Cs2KRbAs6 (space group Fmm2) was studied in HSE06 hybrid DFT (remark: doubtful: the cell and its end members may not have kept one structure), where its mixing enthalpy with respect to Fmmm CsRbAs₃ and Fmmm CsKAs₃ equals 1.250 meV per atom.